DFT results

Au3Ag in No. 12, (010) surface, 7.2 Å film by PBEsol -> mean distance to the nearest neighbour 2.791 Å, distance between the film's outermost nuclei 5.646 Å, shortest distance between two atoms 2.774 Å
SiGe5N8 in Cc, C substituting for N (site 6 of 8), 1 in 16 by MACE-MPA-0 (machine-learned potential) -> substitution energy 2.5 eV